First-principles data

Within PBEsol, ordered Cd0.5Zn0.5S0.25Se0.75 in R3m, #160 is found to have a B_0 of 59 GPa.
Ga3AlBN5 in R3m was studied in PET-MAD-S 1.6 (machine-learned potential), where its B_0 equals 210 GPa.